Computed values

Crystal & Space group & Method & Result \\
\hline
YSbTe & P4/nmm, #129 & r²SCAN+rVV10 & unscreened intraband plasma energy 4.44 eV; minimum unscreened plasma energy over polarizations 0.79 eV; lowest plasmon frequency 15.93 eV; solar absorptance of an opaque sample 51 %; VLT (10 nm film) 49 %; energy width ΔE of the hyperbolic window 0.71 eV \\
Zr4O & Cmce & r²SCAN & unscreened intraband plasma energy 3.07 eV; minimum unscreened plasma energy over polarizations 2.54 eV; lowest plasmon frequency 15.24 eV; solar absorptance of an opaque sample 43 %; VLT (10 nm film) 20 %; energy width ΔE of the hyperbolic window 0.00 eV \\
DyCd$_2$ & P6/mmm, #191 & r²SCAN & unscreened intraband plasma energy 5.40 eV; minimum unscreened plasma energy over polarizations 4.72 eV; lowest plasmon frequency 7.44 eV; localised surface plasmon Q factor (−ε$_1$/ε$_2$) for 633 nm light 0.63; solar absorptance of an opaque sample 42 %; VLT (10 nm film) 44 % \\
Ca$_3$Ni$_4$As$_4$ & Immm, #71 & r²SCAN & unscreened intraband plasma energy 3.53 eV; minimum unscreened plasma energy over polarizations 3.17 eV; lowest plasmon frequency 16.27 eV; localised surface plasmon Q factor (−ε$_1$/ε$_2$) for 633 nm light 0.19; solar absorptance of an opaque sample 50 %; VLT (10 nm film) 41 % \\
MgRuZn & Imma, #74 & r²SCAN & unscreened intraband plasma energy 5.25 eV; minimum unscreened plasma energy over polarizations 4.68 eV; lowest plasmon frequency 15.98 eV; solar absorptance of an opaque sample 40 %; VLT (10 nm film) 23 %; energy width ΔE of the hyperbolic window 0.00 eV \\
Zn$_5$Ga$_6$ & C2/m, #12 & r²SCAN & unscreened intraband plasma energy 6.20 eV; minimum unscreened plasma energy over polarizations 5.42 eV; lowest plasmon frequency 13.43 eV; localised surface plasmon Q factor (−ε$_1$/ε$_2$) for 633 nm light 0.62; solar absorptance of an opaque sample 22 %; VLT (10 nm film) 8 % \\
ScSn & Cmcm, #63 & r²SCAN & unscreened intraband plasma energy 3.67 eV; minimum unscreened plasma energy over polarizations 2.53 eV; lowest plasmon frequency 14.33 eV; solar absorptance of an opaque sample 51 %; VLT (10 nm film) 33 %; energy width ΔE of the hyperbolic window 0.00 eV \\
Hf$_2$NbAg & P4/mmm, #123 & r²SCAN & unscreened intraband plasma energy 4.99 eV; minimum unscreened plasma energy over polarizations 4.23 eV; lowest plasmon frequency 13.37 eV; localised surface plasmon Q factor (−ε$_1$/ε$_2$) for 633 nm light 0.23; solar absorptance of an opaque sample 39 %; VLT (10 nm film) 29 % \\
Sr$_3$Cu$_4$Ga$_4$ & Immm, #71 & r²SCAN & unscreened intraband plasma energy 4.24 eV; minimum unscreened plasma energy over polarizations 2.85 eV; lowest plasmon frequency 11.97 eV; localised surface plasmon Q factor (−ε$_1$/ε$_2$) for 633 nm light 1.0; solar absorptance of an opaque sample 32 %; VLT (10 nm film) 40 % \\
Mg2IrZn3 & R-3m & r²SCAN & unscreened intraband plasma energy 4.48 eV; minimum unscreened plasma energy over polarizations 4.37 eV; lowest plasmon frequency 14.85 eV; solar absorptance of an opaque sample 44 %; VLT (10 nm film) 24 %; energy width ΔE of the hyperbolic window 0.00 eV \\
MgPd4Ag3 & I4/mmm & r²SCAN & unscreened intraband plasma energy 5.47 eV; localised surface plasmon Q factor (−ε$_1$/ε$_2$) for 633 nm light 0.36; solar absorptance of an opaque sample 35 %; VLT (10 nm film) 30 %; energy width ΔE of the hyperbolic window 0.00 eV; interband ε$_2$ averaged over 800–2500 nm 30 \\
Hf$_2$Zr$_3$NbN$_6$ & C2/m, #12 & r²SCAN & unscreened intraband plasma energy 5.96 eV; minimum unscreened plasma energy over polarizations 5.33 eV; lowest plasmon frequency 3.50 eV; transparency window width above the plasmon energy 0.00 eV; localised surface plasmon Q factor (−ε$_1$/ε$_2$) for 633 nm light 2.5; solar absorptance of an opaque sample 19 % \\